Compound, System, Method, Result
second transition state in the aqueous cleavage of the Si-O bond of Si(CH2SiH3)(OH)2-OSiH3 (a cluster model of a low-k film or a silane's monolayer) by HF2⁻, "3 further explicit waters, etchant at 1 mol/L, associative path; at this point: Si-O breaks and H transfer", B3LYP-D4/C-PCM, Si-O distance (bond to the leaving group) 2.319 Å; magnitude of the imaginary frequency 122 cm-1
the first transition state in the aqueous cleavage of the Si-O bond of SiF3-OGa(OH)2(H2O) (a cluster model of a silicate of Ga) by water, "3 further explicit waters, in pure water, associative path; at this point: Si-O forms and H transfer", B3LYP-D4/C-PCM, Si-O distance (bond to the leaving group) 1.606 Å; magnitude of the imaginary frequency 610 cm-1; Si-O distance (forming bond) 1.898 Å; angle between the forming bond and the bond to the leaving group 91 degrees